Calculated properties

We ran PBEsol on CsCl-type RuZr and found that its bulk modulus B is 199 GPa. We ran MACE-MPA-0 (machine-learned potential) on Ba<sub>2</sub>RuTaO<sub>6</sub> [Fm-3m, #225] and found that its softest optical mode frequency at q = 0 (negative if unstable) is 116.0 cm⁻¹.